- protonolysis reaction MoO2(CH3O)Br(g) + CH3OH(g) → MoO2(CH3O)2(g) + HBr(g): PBE0-D3(BJ)//ωB97X-D3(BJ) (remark: the same calculation in ωB97M-V missed its lab check on transition metals' reaction enthalpies) ΔH of reaction at 298 K 23.8 kJ/mol
- reaction Ti(N(CH3)2)3(Cp)* → Ti(cyclo[CCHCHCHCH])(N(CH3)2)3* + H* on Si/Ti-terminated C54-TiSi2(131) (axes a < b < c): optB88-vdW//rev-vdW-DF2 (remark: the same calculation in rev-vdW-DF2 missed its lab check; the barrier may be too low, as DFT didn't follow the whole path) transition-state energy relative to the gas-phase reactant -1.97 eV
- SiMe3Cl adsorbed on bare amorphous HfO2, coverage 0.84 per nm², reacted: split into SiC3H9 (on O) and Cl (on Hf), 1 Si-Cl bond opened: HSE06-D3//r2SCAN+rVV10 (remark: not checked against measurements; one small patch, and a learned potential made the glass; other products may be lower) ΔE_ads, reactive, from the gas phase (exothermic < 0) -3.19 eV
- OH-terminated α-cristobalite SiO2(101) bearing 4.9 single Si–OH groups per square nanometer, O atom (in C3H8O3V; bonded to C and V) of the adsorbed product of the step O-VO(OiPr)2* + H2O → O-VO(OH)(OiPr)* + iPrOH (earlier: VO(OiPr)3 binds at O-H and loses OiPr as iPrOH), areal coverage of 0.61 per square nanometer: r2SCAN+rVV10 (remark: the product may have lower forms) O–C bond length 1.45 angstrom, O–V bond length 1.73 angstrom, perpendicular height above the outermost heavy atom of the adsorbate-free substrate 2.3 angstrom
- adsorbate-free Mo(110) surface, ordered monolayer of the alcohol C10H5F17O (R-OH → RO* + ½ H2, R = 1H,1H,2H,2H-perfluorodecyl), packing density 2.86 molecules/nm², 1 per supercell: rev-vdW-DF2 (remark: not checked against measurements) reaction energy per molecule relative to the uncoated surface and gas-phase molecules (negative = favorable) -2.38 eV, energy change per unit area on reaction of the gas with the uncoated surface (negative if energy is released) -6.8 eV/nm², substrate work function before coating 4.85 eV
- Ga-Zn-O in the amorphous phase (Ga:Zn at. ratio 1:2), Zn atom (neighbours O at 1.90, 1.94 and 2.09 Å; H at 1.68 Å; nearest metal Zn at 3.04 Å; 1.68 Å from the defect) at an O vacancy holding one H (charge +1; as H on metal; the missing O was bonded to 1 Ga and 3 Zn; nearest metals Zn at 1.7 Å, Zn at 2.3 Å, Zn at 2.5 Å, Zn at 2.6 Å and Ga at 3.3 Å): r2SCAN (remark: not checked against measurements; a learned potential made the glass; includes a lasting rearrangement of the glass; without the cell's charged background, about 0.2 eV higher per unit of positive charge; with the core hole its sign may differ) Zn 1s binding energy shift without final-state effects, relative to the Zn average in the defect-free film 0.30 eV, initial-state contribution to the Zn 1s binding energy shift, referenced to the same atom with no defect present 0.81 eV
- Si(100)-(2×1):H,NH2 (one of each per dimer, NH2 at the same end of every dimer in a row), band of the Si-N stretch of NH2 bonded to Si (2 modes per cell) at the reacting site before the step N-H* + Hf(NEtMe)4 → N-Hf(NEtMe)3* + HNEtMe, 1.2 nm² per periodic cell: rev-vdW-DF2 intensity-weighted band centre (harmonic) 782 cm^-1
- Ga DB backed by three N atoms near the interface of SiO2 with the polar faces of Al0.25Ga0.75N, 0.6 Å into the Al0.25Ga0.75N from interface 1, the metal face, (0001), of Al0.25Ga0.75N against SiO2, total charge 0, reaction: among the atoms of Ga-H + HCl, a step that breaks Ga-O, Ga-H and Cl-H and forms Al-Cl and H-H: RPBE (remark: one path at one site in one model; an end point may not be fully relaxed; may include a change elsewhere in the stack; not checked against measurements) initial-state energy EIS referenced to the isolated neutral passivated dangling bond and HCl(g) 1.64 eV
- C dangling bond back-bonded to three Si atoms near the interface of SiO2 on the polar (0001) and (000-1) faces of 4H-SiC, 0.8 Å into the 4H-SiC from interface 2, the C face, (000-1), of 4H-SiC against SiO2, total charge 0, reaction: C-H + H2O → C-OH + H2: RPBE (remark: one path at one site in one model; not checked against measurements) forward activation energy 6.19 eV, backward barrier 3.80 eV, ΔE = E_final − E_initial 2.39 eV
- theta-Al2O3, Hf_Al-Ga_Al associate, most stable configuration of each charge state: r2SCAN (remark: its two charges lie on unlike sites or axes; not checked against measurements) (+1/-1) level relative to the valence band maximum 4.49 eV, pressure coefficient of ε(+1/-1) − EV 2 meV/GPa, ∂(E_CBM − ε(+1/-1))/∂P 43 meV/GPa
- a-Al2SiO5, reaction Al-O + HCl → Al-Cl + H-O of one molecule with one Al-O bond, mean value for 2 representative bonds: r2SCAN on r2SCAN+rVV10 geometries (remark: barely checked against measurements; a learned potential made the glass; probably about 0.2 eV too low, to judge by coupled cluster on molecules; the search is unsure in glasses with a metal; many such bonds gave no path; the molecule may have easier ways to react; at some sites the attacked bond doesn't fully break; at some sites a higher saddle may lie on the way) reaction barrier measured from the free molecule and the empty glass 3.39 eV
- β-Si3N4(0001) surface with 6.0 NH2 and 6.0 NH groups per nm², etch step (*N)SiF3 + HCl(g) + H2O(g) → *NH + H2O(g) + SiClF3(g) (HCl breaking the last Si-N back bond, with H2O as the proton's relay; once the site has reacted with 2 HF; the site also has a dative bond), 1.50 nm² slab cell: r2SCAN+rVV10 (remark: a proton is already shared or passed in the adsorbed state; the reference surface relaxed to a lower form) zero-point-energy correction to the reactant co-adsorption energy before reaction 0.28 eV
- wurtzite GaN in P63mc, Ir_Ga center, charge +1, spin 1/2, about Cs symmetry, nucleus: Ga with 4 N at 1.94 to 1.98 Å, 3.26 Å from the atom with the most spin, mean of 2 alike: r2SCAN on HSE06 geometries (remark: the isotropic part lacks core polarization; in a test radical the isotropic part was over 25% off the all-electron value) ⁶⁹Ga isotropic hyperfine coupling 43.5 MHz, axial hyperfine coupling constant b of ⁶⁹Ga (with A∥ = a + 2b) 2.91 MHz
- bare TiN(100) surface, C atom (in C5H5; bonded to H and 2 C; C-C 1.41 Å) of reacted NiCp2 (split into C5H5Ni (on N) and C5H5 (on Ti)), areal coverage of 0.86 per square nanometer: r2SCAN ΔSCF on r2SCAN+rVV10 geometries (remark: its lab check passed, but had no case like this; other products may be lower) C 1s BE (vs. EF, one-point calibration to experiment) 284.25 eV
- 3C-SiC, Mn_Si center, 3C polytype, charge 0, spin 3/2, about Cs symmetry, nucleus: C with 3 Si at 1.85 to 1.89 Å and 1 Mn at 1.97 Å, 1.97 Å from the atom with the most spin: HSE06 isotropic ¹³C hyperfine coupling constant -18.2 MHz, ¹³C anisotropic hyperfine parameter b (A∥ = a + 2b) -3.42 MHz, spin density integrated over the atom's Voronoi cell -0.122 electrons, atomic s spin population ρs (PAW sphere) -0.011 electrons, p-projected spin magnetization within the atom's PAW sphere -0.088 electrons
- the second transition state in the aqueous cleavage of the Hf-O bond of Hf(OH)3-OTi(OH)3 (a cluster model of doped or mixed HfO2) by HCl, 3 further explicit waters, etchant at 1 mol/L, its parts already together, a path on which the metal first binds the new group; at this point: 2 H transfers: B3LYP-D4/C-PCM Hf–O distance to the leaving group 2.308 angstrom, imaginary-mode frequency νi (magnitude) 415 cm^-1
- reaction Mo(CH3C(CH2)(CH3)N)((CH3)3CN)* → Mo((CH3)3CN)* + CH3C(CH2)(CH3)N* on Si-terminated Mo5Si3(110): harmonic transition-state theory on RPBE//rev-vdW-DF2 log₁₀ of the forward rate constant kf (s⁻¹) at 200 °C 0.4, log₁₀ of the forward rate constant kf (s⁻¹) at 300 °C 2.6, log₁₀ of the forward rate constant kf (s⁻¹) at 400 °C 4.2, log₁₀(k_−1/s⁻¹), reverse step, per site with θ = 1 for each reacting adsorbate, T = 300 °C 6.6
- amorphous multicomponent oxide with In, Ga and Zn cations in a mole ratio of 1:3:6, O atom (bonded to 1 In and 3 Zn; 3.42 Å from the defect) at an O vacancy with one H 2.4 Å away (charge -1; as H on metal; the missing O was bonded to 2 In, 1 Ga and 1 Zn; the metals nearest to the vacant site are In at 1.7 Å, Ga at 1.9 Å, Zn at 2.3 Å, In at 2.6 Å and Zn at 3.4 Å): r2SCAN (remark: not checked against measurements; a learned potential made the glass; it may ionize in a larger cell; metals trap two of the electrons, and in HSE06 such forms are almost never as stable as charge +1; without the cell's charged background, about 0.2 eV higher per unit of positive charge; with the core hole its sign may differ) O 1s binding energy shift without final-state effects, relative to the O average in the defect-free film -0.46 eV, initial-state contribution to the O 1s binding energy shift, referenced to the same atom with no defect present -0.27 eV
- amorphous multicomponent oxide with In, Ga and Zn cations in a mole ratio of 4:1:1, Ga atom (neighbours O at 1.91, 1.94, 2.01 and 2.08 Å; H at 1.55 Å; nearest metal In at 3.04 Å; 1.55 Å from the defect) at interstitial H (charge -1; as H on metal; nearest metals Ga at 1.6 Å, In at 2.8 Å, In at 3.1 Å, In at 3.3 Å and Ga at 3.3 Å): HSE06 ΔSCF on r2SCAN geometries (remark: not checked against measurements; a learned potential made the glass; usually not the lowest form at this charge; without the cell's charged background, about 0.2 eV higher per unit of positive charge) Ga 2p core-level binding energy shift relative to the Ga average in the defect-free film -0.75 eV
- Al(MeCp)Cl2 adsorbed on Al-terminated D023-ZrAl3(110): r2SCAN+rVV10//rev-vdW-DF2 (remark: the same calculation in rev-vdW-DF2 missed its lab check on binding energies) ΔG of adsorption at 200 °C and a pressure of 10 Pa, harmonic adsorbate model -0.99 eV, ΔG of adsorption at 300 °C and a pressure of 10 Pa, harmonic adsorbate model -0.71 eV, ΔG of adsorption at 400 °C and a pressure of 10 Pa, harmonic adsorbate model -0.44 eV
- the reaction RhCl(CO)2* + B* → Rh(CO)2* + BCl* on Rh(211) precovered with 10.3 B per nm², 1.07 nm² cell: optB88-vdW//rev-vdW-DF2 (remark: the same calculation in rev-vdW-DF2 missed its lab check on clean surfaces' barriers; the surface itself rearranges; the clean surface was searched harder than the layer) difference in gas-referenced transition-state energy between the covered and clean surfaces (covered − clean) 0.89 eV
- gas-phase dissociative electron attachment e⁻ + ZrPh(OMe)3 → ZrPh(OMe)2⁻ + OCH3: ωB97M-V//ωB97X-D3(BJ) (remark: not checked against measurements; a ground state's spin is unsure) thermodynamic threshold energy at 0 K 4.62 eV
- C in Fd-3m, Hg_C center, charge 0, spin 1, about C2v symmetry, nucleus: C with 4 C at 1.52 to 1.55 Å, 2.28 Å from the atom with the most spin, mean of 6 alike: DD-PBE0 on HSE06 geometries isotropic ¹³C hyperfine coupling constant 15.9 MHz, ¹³C anisotropic hyperfine parameter b (A∥ = a + 2b) 2.25 MHz, spin density integrated over the atom's Voronoi cell 0.034 electrons
- gas-phase dissociation TiCl3(dmp)⁺ → TiCl2(dmp)⁺ + Cl, dmp: 3-dimethylaminopropyl: ωB97M-V//ωB97X-D3(BJ) (remark: not checked against measurements; the ion is at best metastable) dissociation energy at 0 K 1.97 eV
- substitutional H atom in the top layer of Ru(10-10), H at the vacancy edge, cost of creating the vacancy included: rev-vdW-DF2 (remark: this method missed its lab check on pure metals; metastable, as the impurity lies lower away from the site) defect formation energy of substitutional H at Ru site, referenced to gaseous ½ H2 and elemental solid Ru 0.57 eV, solute segregation energy (zero at the corresponding site 4.6 Å deep, negative where this site is more stable) -1.99 eV
- a free-standing (101) film of 8 cation layers cut from polar orthorhombic (Pca21) ZrO2, polar axis c, with 1 × (3 O replaced by 2 N) on each face per 37 Å² cell, faces named by its polarization as cut: HSE06 on r2SCAN+rVV10 geometries (remark: not checked against measurements; the film left that phase as it relaxed, and what it became depends on the search; the k-mesh can miss a band edge) Eea (positively polarised face) 1.12 eV, electron affinity of the negative polar surface 1.11 eV, calculated energy band gap (counting any surface states) 4.70 eV
- h-BN in P63/mmc, C on B's site next to N on B's site, at the measured lattice, charge 0, C1 symmetry, atom: the defect's N, with 2 N as neighbours: r2SCAN on-site force constant along the stiffest axis (all other atoms fixed) 31.8 eV/Å², middle eigenvalue of the on-site force-constant matrix with all other atoms held fixed 30.2 eV/Å², on-site force constant along the softest direction (all other atoms fixed) 10.4 eV/Å²
- aqueous silicon–hydrogen bond oxidation in the SiH2(SiH3)–H cluster model of Si with peracetic acid as the oxidizing agent, +3 explicit H2O, 1 M etchant, 1-step oxidation: DLPNO-CCSD(T)/CBS//B3LYP-D4 plus ωB97M-V/SMD solvation (remark: this method missed its lab check; another saddle is lower in this method) ΔG‡ at 25 °C (maximum rise in G from the reactants or any prior minimum) 139.6 kJ/mol, log10 of the Eyring rate constant per bond (s⁻¹) at 25 °C and 1 M etchant -11.7
- a 3-atom Re cluster on monolayer MoS2, lowest form found, unreacted with the surface: rev-vdW-DF2 (remark: the same calculation in r2SCAN+rVV10 missed its lab check; rests on an intact structure that is metastable against reacting with the surface) energy per atom above the bulk-metal reference 3.89 eV, Eb/n relative to isolated gas-phase atoms (positive = bound) 4.19 eV
- In-Ga-O in the amorphous phase (In:Ga at. ratio 1:5), O atom (of a hydroxyl; neighbours Ga at 2.02 Å (which has 5 O), Ga at 2.03 Å (5 O); H at 0.973 Å; 0.97 Å from the defect) at interstitial H (charge -1; as a hydroxyl; nearest metals Ga at 2.3 Å, Ga at 2.5 Å, Ga at 2.6 Å, Ga at 2.7 Å and Ga at 2.9 Å): HSE06 on r2SCAN geometries (remark: such values missed their lab check; a learned potential made the glass; metals trap two of the electrons, and in HSE06 such forms are almost never as stable as charge +1; includes a lasting rearrangement of the glass) ¹⁷O QCC (C_Q) -5.66 MHz, EFG tensor asymmetry 0.27
- a Ga dangling bond (backed by three As) with Si in place of the Ga near the interface of Al2O3 on In0.5Ga0.5As(110), 1.1 Å into the In0.5Ga0.5As from interface 1, the upper (110) face of In0.5Ga0.5As against Al2O3: TASK (remark: one site in one model; one charge is only metastable; the same calculation in HSE06 missed its lab check) +2/+1 trap level above the In0.5Ga0.5As valence band edge -0.13 eV
- amorphous multicomponent oxide with In, Ga and Zn cations in a mole ratio of 1:2:1, O atom (bonded to 1 In and 2 Ga at 1.84 to 2.27 Å), defect-free, melt-quenched sample 5: r2SCAN with semicore states (remark: such values missed their lab check; a learned potential made the glass) ¹⁷O QCC (C_Q) -3.77 MHz